Formula; Case; Functional; Remark; Nearest-neighbor distance from the molecule's Ge to surface Cl [Å]
Cl-terminated Si₀.₅Ge₀.₅(100)-(2×1) (one Cl per dimer atom); Ge2H6 adsorbed, slab cell with a surface area of 1.22 nm²; r²SCAN+rVV10; "a lower, reacted state exists; one random arrangement of the alloy"; 3.66